DFT results

Compound & Space group & System & Theory & Remark & Work function [eV] \\
\hline
Zr$_{2}$Sn(100) & I4/mmm & t$_{film}$ = 9.3 Å & DFT-PBEsol & - & 3.90 \\
CuBi & - & Ge substituting for Bi (11-fold site) in a sheet, 1 in 16 & vdW-DF3-opt1 & doubtful & 4.01 \\
NbRhAu(110) & I4mm & t$_{film}$ = 4.7 Å & HISS & - & 4.76 \\
MgScAu2Si2 & P-6m2 & (11-20) surface, 4.2 Å film & HSEsol+SOC & - & 4.39 \\